Simulation summary

## WMo4S4Se6, sheet
MS1 results
remark: doubtful
ionization energy: 5.70 eV

## La2CrO6 (C2/c), (001) surface, 4.0 Å film
BEEF-vdW results
ionization energy: 5.75 eV

## YFBr₂, free-standing 2D crystal
AM05 results
ionization energy: 7.06 eV

## ZrTiSnS6, sheet
HSEsol results
ionization energy: 7.12 eV

## GaInYN₃ (P2₁, No. 4), (001) face, slab thickness = 10.6 Å
HSEsol results
ionization energy: 4.24 eV

## KCsSiH₆ (F-43m, No. 216), (110) face, slab thickness = 11.4 Å
PBEsol+D3(BJ) results
ionization energy: 4.02 eV

## Al₂CuAgS₄ (I-42m, No. 121), (100) face, slab thickness = 5.3 Å
HSE06 results
ionization energy: 6.62 eV

## BiLuO₄ (C2/c, No. 15), (010) face, slab thickness = 5.5 Å
PBEsol results
ionization energy: 6.93 eV